[r²SCAN] barium digermanate in Cmce, calculated at 600 K: lattice component of thermal conductivity (κl) = 2.5 W m-1 K-1, phonon thermal conductivity of the isotopically pure crystal = 2.6 W m-1 K-1, lattice thermal conductivity at a crystallite size of 100 nm = 2.1 W m-1 K-1, lattice component of thermal diffusivity = 0.82 mm²/s, CV/V = 3.10 MJ/(m³ K), heat-capacity-weighted anharmonic linewidth (% of frequency) = 3.8
[r²SCAN] BaBiF7 in Pa-3, at 300 K: lattice component of thermal conductivity (κl) = 0.76 W m-1 K-1, phonon thermal conductivity of the isotopically pure crystal = 0.76 W m-1 K-1, lattice thermal conductivity at a crystallite size of 100 nm = 0.71 W m-1 K-1, lattice component of thermal diffusivity = 0.30 mm²/s, CV/V = 2.53 MJ/(m³ K), heat-capacity-weighted anharmonic linewidth (% of frequency) = 4.8